First-principles data

- bare monoclinic ZrO2(-111), surface O atom (bonded to H and 2 Zr; donating an H bond to S; 0.1 Å above the adsorbate-free surface's top heavy atom) beside reacted MeSH (split into CH3S (on Zr) and H (on O)), coverage 0.75 per nm²: r²SCAN on r²SCAN+rVV10 geometries (remark: other products may be lower) net Bader charge of the oxygen atom in the ground state -1.33 e, Bader charge of O with the core hole (hole charge included) -0.85 e
- hydroxylated monoclinic HfO2(001), with 7.6 bridging OH per nm², O atom (bonded to H and O, and to Hf of the surface) of intact adsorbed H2O2, coverage 0.95 per nm²: r²SCAN on r²SCAN+rVV10 geometries (remark: less sure, as electrons probably drifted into a level that the hole pulls down) Bader charge of O with the core hole (hole charge included) -0.49 e, increase in the adsorbate's Bader electron population with the core hole (an overestimate of the charge transfer) 0.32
- clean α-Al2O3(0001) surface, surface O atom (bonded to 3 Al, and to Ta of the adsorbate; level with the adsorbate-free surface's top heavy atom; one of 3 alike) beside intact adsorbed TaF5, at a coverage of 0.73/nm²: r²SCAN on r²SCAN+rVV10 geometries net Bader charge of the oxygen atom in the ground state -1.56 e, Bader charge of O with the core hole (hole charge included) -0.92 e, initial-state O 1s CLS range over like atoms (max − min) 0.36 eV
- La2O3(0001) (hexagonal, hydroxylated, 10.0 OH/nm²), surface O atom (bonded to 3 La, and to Al of the adsorbate; 0.8 Å below the adsorbate-free surface's top heavy atom) beside the adsorbed product of the step O-AlMe2* + H2O → O-AlMe(OH)* + CH4 (earlier: AlMe3 monomer binds at O-H and loses Me as CH4), at a coverage of 0.83/nm²: r²SCAN on r²SCAN+rVV10 geometries (remark: one of several forms of this termination; the surface is metastable, as it has a lower form; the product may have lower forms) net Bader charge of the oxygen atom in the ground state -1.52 e
- (101) face of alpha-cristobalite SiO2 with 2.4 O-bound trimethylsilyl groups and 2.4 OH groups per square nanometre, O atom (in a molecule with no bond to the surface; bonded to H and S; donating an H bond to O) of intact adsorbed MeSO3H, at a coverage of 0.61/nm²: r²SCAN on r²SCAN+rVV10 geometries (remark: one of several forms of this termination) net Bader charge of the oxygen atom in the ground state -1.32 e, Bader charge of O with the core hole (hole charge included) -0.79 e, increase in the adsorbate's Bader electron population with the core hole (an overestimate of the charge transfer) 0.11